Calculated properties

r2SCAN run on YInN2 (Pmn2_1) finished: density = 5.690 g/cm³, ⟨dNN⟩ = 2.198 Å, lattice constant a = 3.648 Å, cell parameter along the b axis = 7.273 Å, lattice constant c = 5.097 Å, average Y-site bond length (4 nearest neighbors) = 2.257 Å
HSE06+D3(BJ) run on HfPt2S2Se4 (C2/m) finished: computed min. direct gap = 1.377 eV, hole eff. mass (directional harmonic avg.) = 0.425 m0, GH = 29.33 GPa, Hill-averaged Young's modulus = 73.43 GPa, Poisson's ratio (Voigt–Reuss–Hill average) = 0.252
r2SCAN+D3(BJ) run on ordered In0.25Ga0.75Te0.75S0.25 (P3m1), under biaxial strain of -1% in the (0001) plane finished: strain component in the direction normal to (0001) = 0.582 %
PBEsol+SOC run on L12 Pt3Sn, under biaxial strain of +2% in the (001) plane finished: density of states within about 0.2 eV of the Fermi energy = 0.313 states/eV per atom, mean carrier speed at the Fermi energy = 2.611 10⁵ m/s
PBEsol run on Rb2AuBr (Cmcm) (remark: doubtful: the gap is so narrow that the bands may be inverted) finished: CBM effective mass = 0.56 m0
r2SCAN run on Li6Cl2IBr3 (P1) finished: mean Br–neighbor distance (4 nearest neighbors) = 2.539 Å
PBEsol run on YAgGa2Al (I-4m2) finished: B0 = 93 GPa
SevenNet-0 (machine-learned potential) run on NaLiTe (F-43m) finished: B0 = 19 GPa
r2SCAN run on BaAu2O4 (I4_1/a), ε_[001] = +1.2%, uniaxial finished: lowest zone-center optical phonon frequency (negative if imaginary) = 87.53 cm-1, one-third of the trace of the high-frequency dielectric tensor = 5.902, directionally averaged long-wavelength refractive index = 2.429
HSE06 run on HfWO5 (Amm2) finished: computed electronic band gap = 1.19 eV
PBEsol run on YAl3O6 (R-3) finished: elastic Debye temperature θD = 750.0 K
HSEsol run on Rb2SnMg2Te4 (C2/m) finished: computed electronic band gap = 1.61 eV